BaCO3 (barium carbonate) (#160); HSE06; calculated smallest direct gap: 6.59 eV
Sn2Si2O7 (P-1); r2SCAN; heat of formation: -2.32 eV/atom
Ti63Bi (Fmm2); r2SCAN; modulus of rigidity: 48 GPa; Young's modulus E: 128 GPa
NaCaPd2Si (C2); LDA; heat of formation: -0.61 eV/atom